First-principles data

| formula | space group | case | functional | result |
|---|---|---|---|---|
| In<sub>2</sub>Al | Fddd | - | HSE06 | electronic density of states near the Fermi level (within about 0.4 eV) 0.397 states/eV per atom |
| In4GaP3As2 | Imm2 | (100) surface, 6.2 Å film | r²SCAN | average nearest-neighbor distance ⟨d<sub>NN</sub>⟩ 2.488 angstrom; geometric slab thickness excluding atomic radii 4.863 angstrom; minimum atomic pair distance r<sub>min</sub> 2.318 angstrom |